Crystal, Symmetry, Method, Result
Li4 O12 V7, P2₁, "HSE06, on the structure from r²SCAN+U", ion-clamped dielectric constant 5.91
(0001)-oriented As2 O8 Sr3 surface, R-3m, r²SCAN, surface formation energy 0.69 J m⁻²